Computed values

[DFT-LDA] hexagonal SnNi₃, (0001) surface, 10.5 Å slab (remark: doubtful): density of states within about 0.2 eV of the Fermi energy = 0.840 states/eV per atom
[DFT (PBEsol)] MoNi, (110) film, about 11 Å thick ({100} on the underlying cubic axes): density of states within about 0.2 eV of the Fermi energy = 1.020 states/eV per atom
[DFT (PBEsol)] MnP-type PtSi, (001) surface, 11.8 Å slab: density of states within about 0.2 eV of the Fermi energy = 0.276 states/eV per atom
[DFT (PBE)] tetragonal Zr₂HfN₃ (space group I4/mmm), (110) surface, 6.9 Å slab: density of states within about 0.2 eV of the Fermi energy = 0.353 states/eV per atom
[DFT (PBEsol)] rhombohedral Ca₂P (space group R-3m): density of states within about 0.2 eV of the Fermi energy = 0.624 states/eV per atom, average electron speed at the Fermi level = 2.916 10⁵ m/s
[DFT (PBEsol)] FeB-type TiSi (space group Pnma), (010) surface, 7.3 Å slab: density of states within about 0.2 eV of the Fermi energy = 0.697 states/eV per atom
[DFT (PBEsol)] trigonal YSc₂N₃ (space group P-3m1), (10-10) surface, 5.6 Å slab: density of states within about 0.2 eV of the Fermi energy = 0.447 states/eV per atom
[r2SCAN meta-GGA] delta-TiN: density of states within about 0.2 eV of the Fermi energy = 0.383 states/eV per atom, average electron speed at the Fermi level = 7.680 10⁵ m/s
[DFT (PBEsol)] orthorhombic RuWO₄ (space group Cmmm), (010) surface, 10.2 Å slab: density of states within about 0.2 eV of the Fermi energy = 0.438 states/eV per atom
[DFT-LDA] rhombohedral Ta₃Zr₂ (space group R-3m), (0001) surface, 14.6 Å slab: density of states within about 0.2 eV of the Fermi energy = 1.532 states/eV per atom
[DFT (PBEsol)] tetragonal CuW (space group P4/nmm), (100) surface, 7.9 Å slab: density of states within about 0.2 eV of the Fermi energy = 0.869 states/eV per atom
[DFT-LDA] orthorhombic ordered W₀.₅Mo₀.₅ (space group Cmmm), (010) surface, 6.7 Å slab: density of states within about 0.2 eV of the Fermi energy = 0.911 states/eV per atom
[revPBE] fluorite-type Al₂Pt: density of states within about 0.2 eV of the Fermi energy = 0.403 states/eV per atom, average electron speed at the Fermi level = 9.832 10⁵ m/s
[DFT (PBEsol)] hcp Ag (space group P63/mmc), (0001) surface, 21.1 Å film: density of states within about 0.2 eV of the Fermi energy = 0.307 states/eV per atom
[vdW-DF] tetragonal WGeSi (space group I4mm), (110) surface, 11.5 Å slab (remark: doubtful): density of states within about 0.2 eV of the Fermi energy = 0.569 states/eV per atom
[DFT (PBEsol)] orthorhombic NbTiO₄ (space group Cmmm): density of states within about 0.2 eV of the Fermi energy = 0.596 states/eV per atom